Calculated properties

crystal	symmetry	system	theory	result
SrSn₃O₄	P6̄2c, No. 190	-	r2SCAN meta-GGA	E_form -1.83 eV atom⁻¹
Nb₃TiMo₄	P4/mmm, No. 123	-	HSE06 hybrid DFT	lowest q = 0 optical phonon frequency ν_opt (minus sign if imaginary) 38.87 cm⁻¹
TiNbMoZn	P4mm, No. 99	-2% uniaxial strain along [001]	r²SCAN+rVV10	computed band gap 0.00 eV
Li6BiSb	Pmmn	2 + 2 superlattice	r2SCAN meta-GGA	directional harmonic mean hole mass ⟨1/m_h*⟩⁻¹ 0.278 m0
Na2CdSe2	P3m1	-	PET-OMAD-S (machine-learned potential)	C44 14.58 GPa; Hill-averaged Poisson ratio 0.287; longitudinal wave speed c_L in a polycrystal 3.325 km s⁻¹; polycrystalline shear wave velocity 1.817 km s⁻¹; elastic-constant Debye temperature T_D 207.2 K
VMo₃	Fm3̄m, No. 225	-	vdW-DF2	density of states within about 0.2 eV of the Fermi energy 0.611 states/eV per atom; Fermi-surface average of v_F 5.983 10⁵ m/s
gamma-MoC	-	-	HSE06 hybrid DFT	V/N 10.1 A^3/atom
HfTaNbMo₃	Cmm2, No. 35	on the lattice of TiTaNbMo3	r2SCAN meta-GGA	mean nearest-neighbor separation 2.714 Å; ⟨d_NN⟩ (Hf site, 14-fold coordination) 2.987 Å
η-Ti₃N₂	-	-	DFT-LDA	E_form -1.86 eV atom⁻¹
Ca₃Sr₃As₄P₂	P6̄2m, No. 189	on the lattice of Ba3Sr3As4P2	r2SCAN meta-GGA	mean nearest-neighbor separation 2.852 Å; ⟨d_NN⟩ (Ca site, 6-fold coordination) 3.258 Å
LaScPt₂	Amm2, No. 38	on the lattice of LaYPt2	r2SCAN meta-GGA	lowest q = 0 optical phonon frequency ν_opt (minus sign if imaginary) 33.42 cm⁻¹
CoCuAg₈	Cmmm, No. 65	on the lattice of CoCuPt8	r2SCAN meta-GGA	lowest q = 0 optical phonon frequency ν_opt (minus sign if imaginary) 85.10 cm⁻¹
spinel Ge₂SiN₄	-	+3% biaxial strain in the (111) plane	DD-RSH-CAM	computed lowest direct band-gap energy E_dir 3.083 eV
CaMg₂ZnBi₂N₆	P1, No. 1	-	r2SCAN meta-GGA	highest zone-center phonon frequency of the computed cell 666.4 cm⁻¹; ΔH_mix relative to CaMg₃Bi₂N₆ (P1) and CaZn₃Bi₂N₆ (P1) 4.488 meV/atom
BeAg₂PbSe₄	I4̄, No. 82	on the lattice of BeAg2GeSe4	HSE06 hybrid DFT	computed lowest direct band-gap energy E_dir 0.909 eV
Hf₂Pd₃Ag	P4mm, No. 99	-	DFT (PBEsol)	product of resistivity and electron mean free path in the ab plane 14.92 10⁻¹⁶ Ω m²; bulk resistivity × MFP, c direction 26.81 10⁻¹⁶ Ω m²; Hill-averaged Poisson ratio 0.335